Compound & Symmetry & Method & θ$_D$ from elastic constants [K] \\
\hline
orthorhombic CdLaLiSb$_2$ & Pmmm & DFT (r2SCAN) & 219.0 \\